Simulation summary

Calculations on a surface Ti atom (bonded to 5 O, and to O of the adsorbate; 1.6 Å below the adsorbate-free surface's top heavy atom) beside the adsorbed product of the step O-Ti(C5Me5)(OMe)2* + H2O → O-Ti(C5Me5)(OH)(OMe)* + MeOH (earlier: Ti(C5Me5)(OMe)3 binds at O-H and loses OMe as MeOH) on TiO2(001) (anatase, hydroxylated, terminal OH at 4.7 nm⁻²) (surface coverage 0.78 nm⁻²) with HSE06 ΔSCF on r²SCAN+rVV10 geometries (remark: its lab check passed, but had no case like this; the real surface's full reconstruction is left out; the product may have lower forms; less sure, as electrons probably drifted into a level that the hole pulls down; less sure for a transition metal in a compound) yield a titanium 2p3/2 core-electron binding energy shift (ΔCEBE) from the same level in the substrate of 0.06 eV.
Calculations on a surface Ti atom (bonded to 5 N, and to Se of the adsorbate; 0.1 Å below the adsorbate-free surface's top heavy atom) beside intact adsorbed H2Se on bare TiN (100) substrate (surface coverage 0.86 nm⁻²) with PBEsol ΔSCF on r²SCAN+rVV10 geometries (remark: its lab check passed, but had no case like this) yield a titanium 2p3/2 core-electron binding energy shift (ΔCEBE) from the same level in the substrate of 0.04 eV.